hydroxylated α-cristobalite SiO2(101) (single silanols, 4.9 OH/nm²), band of the twist of SiH2 bonded to Cl and O (one mode per cell) at the reacting site after the step O-SiMe3* + SiH2Cl2 → O-SiH2Cl* + SiMe3Cl (earlier: SiMe3(NMe2) binds at O-H and loses NMe2 as HNMe2), 1.6 nm² cell
functional: r2SCAN+rVV10
remark: not checked against measurements; the product may have lower forms
IR band intensity per simulation cell (electric field along the surface normal): 1.4 km/mol

adsorbate-free Si(111)-2×2 surface with adatoms, band of the antisymmetric deformation of SnH3 bonded to Si (2 modes per cell) at the reacting site after the step SnH4(g) → SnH3* + H* (at an adatom and the nearest rest atom (bare Si and bare Si)), 1.5 nm² cell
functional: r2SCAN+rVV10
remark: not checked against measurements; the product may have lower forms
IR band intensity per simulation cell (electric field along the surface normal): 0.0 km/mol